| crystal | case | functional | remark | segregation energy from the same sort of site in bulk CuAl2 (negative if bound) (most stable site) [eV] |
|---|---|---|---|---|
| Zn substituting for Al at the Σ5 (310)[001] symmetric tilt grain boundary in θ-CuAl2 | 1.1 solute atoms per nm² | DFT-PBEsol | not checked against measurements; may include another fault beside the boundary | -0.24 |